| Formula | Case | Theory | Remark | Formation energy (charge +2) [eV] |
|---|---|---|---|---|
| self-trapped holes (a peroxide at charge +2) in amorphous In-Zn oxide (In:Zn = 1:1) | on atoms within a few Å of an O site at the top of the valence band, originally bonded to Zn at 1.97 Å, Zn at 2.05 Å, In at 2.15 Å, In at 2.19 Å, Fermi level at the conduction band minimum, against the perfect film | HSE06 (relaxed in HSE06) | a learned potential made the glass; not checked against measurements, and a related check on crystals missed; one site in one model; includes a lasting rearrangement of the glass | 2.08 |